Calculated properties

## CaPt(BO$_3$)$_2$ in R-3, temp. 600 K
r²SCAN results
v$_{median}$ of heat carriers along the axis of smallest κ: 2.2 km s⁻¹
median τ of heat-carrying phonons along the direction of lowest κ: 10 ps